Simulation summary

formula, case, theory, remark, result
Cl occupying the oxygen site in underdense a-InGaZnO4 (ρ = 5.24 g cm⁻³), "mean over sites, EF = Ec, versus ½Cl2 and ½O2", HISS, "a learned potential made the glass; not checked against measurements; some of its traps are shallow in r2SCAN, and may ionise in a larger cell", formation energy (charge -1) 2.49 eV
van der Waals heterostructure of monolayer PtS2 on polar monolayer Ga2S3 (α-In2Se3 structure), "1×1 PtS2 overlayer on the sixfold side of a 1×1 polar layer strained to match it, polarization directed away from the overlayer", rev-vdW-DF2, not checked against measurements, interlayer binding energy 18.96 meV/Å²; interlayer spacing between the facing atomic planes 2.890 Å; electrostatic potential step (vacuum above minus below) -1.602 V
Sn at the Σ13 (431)[-111] symmetric tilt grain boundary in bcc Mo, one solute atom per 1.01 nm², RPBE, only its sign in r2SCAN was checked against measurements, Rice-Wang change in the work of separation per solute atom (negative if embrittling) (solute at its most stable site on either fracture surface) -1.86 eV
bare W(110) versus amorphous Si3N4 with 4.3 NH2 and 4.3 NH per nm², "initial uptake of tricarbonyl(cycloheptatriene)molybdenum after the inhibitor aniline (100 Pa; a full layer wherever it stays), P_prec = 10 Pa", transition-state theory on optB88-vdW//r2SCAN+rVV10 (no better than guessing on published processes), "r2SCAN+rVV10 missed its lab check on sticking probabilities; first steps on ideal surfaces, not a film's selectivity; one patch of a glass that a learned potential made; the slab has a lower form; this approach missed its lab check on selectivity; uptake on W(110) may be too high", log10 of the uptake rate on W(110) over that on Si3N4 (150 °C) 12.3; log10 of the uptake rate on W(110) over that on Si3N4 (250 °C) 10.9; log10 of the uptake rate on W(110) over that on Si3N4 (350 °C) 9.2
gaseous SnH3(NHMe)⁻, "doublet, anion of: trihydrido(methylamido)tin", ωB97X-D3(BJ), the ion is at best metastable, shortest Sn-H distance (center to ligand) 1.755 Å; longest Sn-H distance (center to ligand) 1.860 Å; Sn-N distance 2.232 Å; smallest H-Sn-H angle 95 degrees; largest H-Sn-H angle 104 degrees; smallest H-Sn-N angle 91 degrees
clean (-111)-oriented monoclinic HfO2 surface, surface O atom (bonded to 2 Hf; level with the surface's top heavy atom; one of 3 alike), r2SCAN+rVV10, -, bond length O-Hf 1.97 Å
reaction Rh(EtCp)(chd)(g) + 2 HCHO(g) → Rh(s) + C6H6(g) + 7/2 C2H2(g) + 2 CO(g) + 4 H2(g), "chd: 1,3-cyclohexadiene", CCSD(T) with measured sublimation enthalpies, -, reaction enthalpy at 298 K 7.36 eV
gas-phase reaction SiMe3(NMe2) + NH3 → SiMe3(NH2) + HNMe2, -, transition-state theory on PBE0-D3(BJ), not checked against measurements; the barrier from the reactants' complex may be much higher, log10 of the rate per molecule in s⁻¹ under 100 Pa of the co-reactant (200 °C) -12.4; log10 of the rate per molecule in s⁻¹ under 100 Pa of the co-reactant (300 °C) -10.0; log10 of the rate per molecule in s⁻¹ under 100 Pa of the co-reactant (400 °C) -8.2
gaseous AsH2(OiPr), name: isopropoxyarsine, ωB97X-D3(BJ), -, Hirshfeld charge on the As atom 0.21 e; Hirshfeld charge on each lone H on the central As -0.03 e; Hirshfeld charge on the isopropoxo ligand -0.15 e
c-[C(C(CH)(CH2))CH(O)CHC(C)CHCH]* → c-[C(C(C)(CH2))CH(O)CHC(C)CHCH]* + H* on Ru(0001), -, RPBE//rev-vdW-DF2, not checked against measurements, reaction energy (each species adsorbed separately) -0.17 eV
orthorhombic molybdenum monoboride, r2SCAN-optimized geometry with lattice parameters c < a < b, LAK, -, mean Fermi velocity 7.08 ×10⁵ m/s
"Ir(111), with a quarter layer of O in fcc hollows (2×2)", "C atom (bonded to 3 H and C) of intact adsorbed EtSH, coverage 0.98 per nm²", r2SCAN+rVV10, -, bond length C-H 1.09 Å; bond length C-C 1.52 Å; height above the adsorbate-free surface's top heavy atom 3.5 Å